DFT results

r²SCAN+D3(BJ) run on cubic MgYZnGa (space group F4̄3m), on the lattice of MgYAuGa finished: DOS within ~0.2 eV of EF = 0.231 states/eV per atom, average band velocity magnitude at EF = 6.339 10⁵ m/s, unscreened plasma energy averaged over polarisation directions = 4.371 eV, mean ρ0 × λ over crystal directions = 21.50 10⁻¹⁶ Ω m²
DFT (PBEsol) run on FeCo2Zn (space group Fm-3m) finished: frequency of the lowest Γ-point optical mode (negative values denote imaginary frequencies) = 219.8 cm^-1